Crystal & Symmetry & Case & Theory & Net spin moment of the cell [μB] & Largest spin moment on one atom [μB] \\
\hline
ordered In$_{0.5}$Al$_{0.5}$N & No. 8 & silicon replacing nitrogen (next to 3 Al and 1 In), biaxially strained by +1% in the ordered crystal's own (10$\bar{1}$0) plane, 1 out of 16 & PBEsol & 0.998 & 0.172 \\